Calculated properties

Task: estimate the RPBE result for Si_Zr–V_Zr defect complex in zirconium monosilicide in Cmcm (remark: the same calculation in r2SCAN missed its lab check on diffusion in compounds; a lower path may exist).
Answer: migration barrier (along a) 2.56 eV, activation energy of diffusion, formation plus migration (along a, stoichiometric crystal at 300 °C) 7.38 eV, migration barrier counted from the lowest metastable state on its path (along a) 2.49 eV, migration barrier (along b) 3.08 eV, activation energy of diffusion, formation plus migration (along b, stoichiometric crystal at 300 °C) 7.89 eV and migration barrier counted from the lowest metastable state on its path (along b) 3.00 eV

Task: estimate the RPBE on r2SCAN geometries result for cobalt diffusion by exchange with a vacancy in divanadium nitride in P$\bar{3}$1m (on the V sublattice, in a pair with one V vacancy) (remark: not checked against measurements; a lower path may be missing; activation energies built on it missed their lab check).
Answer: migration barrier (within the (001) plane) 2.56 eV, upper bound on the migration barrier (in all three dimensions) 2.72 eV and top of the highest hop in which the guest moves (above the lowest guest-vacancy pair) 1.91 eV